DFT results

When a Zn atom (bonded to 4 O; to 3 O without the defect; 2.67 Å from the defect) at interstitial H (charge +1; as a hydroxyl; nearest metals Zn at 2.3 Å, Zn at 2.3 Å, Zn at 2.7 Å, Zn at 2.7 Å and Ga at 2.8 Å) in amorphous In-Ga-Zn oxide (In:Ga:Zn = 2:1:3) is calculated with HSE06 on r²SCAN geometries (remark: such values missed their lab check; a learned potential made the glass), the ⁶⁷Zn NQCC (C_Q) is 36.1 MHz.
When a Zn atom (bonded to 3 O; to 4 O without the defect; 3.72 Å from the defect) at interstitial H (charge -1; as a hydroxyl; nearest metals Zn at 2.3 Å, Zn at 2.4 Å, In at 2.5 Å, In at 2.7 Å and In at 3.3 Å) in amorphous indium gallium zinc oxide with an atomic ratio of In:Ga:Zn = 2:1:2 is calculated with r²SCAN (remark: such values missed their lab check; a learned potential made the glass; metals trap two of the electrons, and in HSE06 such forms are almost never as stable as charge +1; includes a lasting rearrangement of the glass), the ⁶⁷Zn NQCC (C_Q) is 52.6 MHz and the asymmetry ηQ of the quadrupole coupling tensor is 0.62.
When a Zn atom (bonded to 4 O at 1.89 to 2.45 Å) in amorphous Ga-Zn mixed oxide with a molar Ga-to-Zn ratio of 1:2 (quenched structure 1, no defects) is calculated with r²SCAN (remark: such values missed their lab check; a learned potential made the glass), the ⁶⁷Zn NQCC (C_Q) is 36.8 MHz and the asymmetry ηQ of the quadrupole coupling tensor is 0.74.
When a Zn atom (bonded to 4 O at 1.89 to 2.07 Å) in amorphous phase of InGaZnO₄ (3 K/ps quench) (quenched structure 2, no defects) is calculated with r²SCAN (remark: such values missed their lab check; a learned potential made the glass), the ⁶⁷Zn NQCC (C_Q) is -22.7 MHz and the asymmetry ηQ of the quadrupole coupling tensor is 0.18.
When a Zn atom (bonded to 4 O at 1.93 to 2.07 Å) in amorphous indium gallium zinc oxide with an atomic ratio of In:Ga:Zn = 1:3:6 (quenched structure 3, no defects) is calculated with r²SCAN (remark: such values missed their lab check; a learned potential made the glass), the ⁶⁷Zn NQCC (C_Q) is 16.6 MHz and the asymmetry ηQ of the quadrupole coupling tensor is 0.73.
We ran r²SCAN with semicore states on a Zn atom (bonded to 4 O at 1.91 to 2.06 Å) in amorphous indium gallium zinc oxide with an atomic ratio of In:Ga:Zn = 1:1:4 (quenched structure 2, no defects) (remark: such values missed their lab check; a learned potential made the glass) and found that its ⁶⁷Zn NQCC (C_Q) is 23.6 MHz.
When a Zn atom (bonded to 3 O at 1.87 to 1.95 Å) in amorphous indium gallium zinc oxide with an atomic ratio of In:Ga:Zn = 4:2:3 (quenched structure 3, no defects) is calculated with r²SCAN with semicore states (remark: such values missed their lab check; a learned potential made the glass), the ⁶⁷Zn NQCC (C_Q) is 56.1 MHz.
When a Zn atom (bonded to 4 O at 1.89 to 2.04 Å) (the lower in coupling of 2 such) in amorphous In-Ga-Zn oxide (In:Ga:Zn = 2:1:1) (defect-free, quenched sample 7) is calculated with HSE06 on r²SCAN geometries (remark: such values missed their lab check; a learned potential made the glass), the ⁶⁷Zn NQCC (C_Q) is -25.1 MHz.
When a Zn atom (bonded to 4 O; 1.97 Å from the defect) at an O vacancy (charge +2; the missing O was bonded to 1 In, 1 Ga and 2 Zn; nearest metals Zn at 2.0 Å, Zn at 2.3 Å, In at 2.6 Å, Ga at 2.6 Å and In at 3.3 Å) in amorphous indium gallium zinc oxide with an atomic ratio of In:Ga:Zn = 3:1:2 is calculated with r²SCAN (remark: such values missed their lab check; a learned potential made the glass), the ⁶⁷Zn NQCC (C_Q) is 14.9 MHz and the asymmetry ηQ of the quadrupole coupling tensor is 0.80.
We ran r²SCAN with semicore states on a Zn atom (bonded to 4 O at 1.98 to 2.09 Å) in amorphous Ga-Zn mixed oxide with a molar Ga-to-Zn ratio of 1:1 (quenched structure 1, no defects) (remark: such values missed their lab check; a learned potential made the glass) and found that its ⁶⁷Zn NQCC (C_Q) is 7.7 MHz.
When a Zn atom (bonded to 5 O; 2.40 Å from the defect) at an O vacancy holding one H (charge -1; as H on metal; the missing O was bonded to 3 Ga; nearest metals Ga at 1.8 Å, Ga at 2.0 Å, Ga at 2.3 Å, In at 2.8 Å and Ga at 2.9 Å) in amorphous indium gallium zinc oxide with an atomic ratio of In:Ga:Zn = 1:4:1 is calculated with HSE06 on r²SCAN geometries (remark: such values missed their lab check; a learned potential made the glass; metals trap two of the electrons, and in HSE06 such forms are almost never as stable as charge +1; includes a lasting rearrangement of the glass), the ⁶⁷Zn NQCC (C_Q) is 14.3 MHz.
When a Zn atom (bonded to 4 O at 1.89 to 2.04 Å) in amorphous In-Zn mixed oxide with a molar In-to-Zn ratio of 1:5 (quenched structure 2, no defects) is calculated with r²SCAN (remark: such values missed their lab check; a learned potential made the glass), the ⁶⁷Zn NQCC (C_Q) is -20.2 MHz and the asymmetry ηQ of the quadrupole coupling tensor is 0.85.
When a Zn atom (bonded to 5 O; 3.24 Å from the defect) at an O vacancy (charge +2; the missing O was bonded to 2 In and 2 Zn; nearest metals In at 2.1 Å, Zn at 2.6 Å, Zn at 2.6 Å, In at 2.7 Å and Zn at 3.2 Å) in amorphous In-Zn oxide (In:Zn = 1:3) is calculated with LAK on r²SCAN geometries (remark: such values missed their lab check; a learned potential made the glass; includes a lasting rearrangement of the glass), the ⁶⁷Zn NQCC (C_Q) is 24.0 MHz.
We ran r²SCAN on a Zn atom (bonded to 2 O and 1 H; to 3 O without the defect; 1.51 Å from the defect) at an O vacancy holding one H (charge -1; as H on metal; the missing O was bonded to 1 In, 1 Ga and 1 Zn; nearest metals Zn at 1.5 Å, Ga at 1.6 Å, In at 2.4 Å, Ga at 3.1 Å and Zn at 3.3 Å) in amorphous indium gallium zinc oxide with an atomic ratio of In:Ga:Zn = 1:3:2 (remark: such values missed their lab check; a learned potential made the glass; the structure isn't a minimum in HSE06; metals trap two of the electrons, and in HSE06 such forms are almost never as stable as charge +1; the sign means little, as η is near 1) and found that its ⁶⁷Zn NQCC (C_Q) is -16.7 MHz and its asymmetry ηQ of the quadrupole coupling tensor is 0.94.
We ran LAK on r²SCAN geometries on a Zn atom (bonded to 5 O at 1.93 to 2.18 Å) in amorphous In-Ga-Zn oxide (In:Ga:Zn = 3:2:1) (defect-free, quenched sample 2) (remark: such values missed their lab check; a learned potential made the glass) and found that its ⁶⁷Zn NQCC (C_Q) is 26.3 MHz.
When a Zn atom (bonded to 4 O at 1.90 to 2.10 Å) in amorphous indium gallium zinc oxide with an atomic ratio of In:Ga:Zn = 5:1:3 (quenched structure 3, no defects) is calculated with r²SCAN (remark: such values missed their lab check; a learned potential made the glass), the ⁶⁷Zn NQCC (C_Q) is 24.4 MHz and the asymmetry ηQ of the quadrupole coupling tensor is 0.85.
We ran LAK on r²SCAN geometries on a Zn atom (bonded to 2 O and 1 H; to 3 O without the defect; 1.75 Å from the defect) at an O vacancy holding one H (charge -1; as H on metal; the missing O was bonded to 4 Zn; nearest metals Zn at 1.8 Å, Zn at 1.8 Å, Zn at 2.2 Å, Zn at 2.7 Å and Zn at 3.3 Å) in amorphous Ga-Zn mixed oxide with a molar Ga-to-Zn ratio of 1:5 (remark: such values missed their lab check; a learned potential made the glass; metals trap two of the electrons, and in HSE06 such forms are almost never as stable as charge +1; the sign means little, as η is near 1) and found that its ⁶⁷Zn NQCC (C_Q) is -44.1 MHz.
When a Zn atom (bonded to 4 O; 2.48 Å from the defect) at interstitial H (charge -1; as a hydroxyl; nearest metals Zn at 2.5 Å, Zn at 2.5 Å, Zn at 2.5 Å, Ga at 3.2 Å and Ga at 3.2 Å) in amorphous indium gallium zinc oxide with an atomic ratio of In:Ga:Zn = 1:2:1 is calculated with r²SCAN (remark: such values missed their lab check; a learned potential made the glass; metals trap two of the electrons, and in HSE06 such forms are almost never as stable as charge +1; includes a lasting rearrangement of the glass), the ⁶⁷Zn NQCC (C_Q) is -23.3 MHz and the asymmetry ηQ of the quadrupole coupling tensor is 0.53.
When a Zn atom (bonded to 5 O; 3.03 Å from the defect) at an O vacancy holding one H (charge -1; as H on metal; the missing O was bonded to 2 In and 2 Zn; nearest metals Zn at 1.8 Å, In at 2.0 Å, Zn at 2.3 Å, In at 2.7 Å and In at 3.7 Å) in amorphous indium gallium zinc oxide with an atomic ratio of In:Ga:Zn = 5:1:6 is calculated with HSE06 on r²SCAN geometries (remark: such values missed their lab check; a learned potential made the glass; it may ionize in a larger cell; metals trap two of the electrons, and in HSE06 such forms are almost never as stable as charge +1), the ⁶⁷Zn NQCC (C_Q) is 18.5 MHz.
We ran r²SCAN with semicore states on a Zn atom (bonded to 4 O at 1.93 to 2.03 Å) in amorphous indium gallium zinc oxide with an atomic ratio of In:Ga:Zn = 1:1:2 (quenched structure 2, no defects) (remark: such values missed their lab check; a learned potential made the glass) and found that its ⁶⁷Zn NQCC (C_Q) is 18.3 MHz.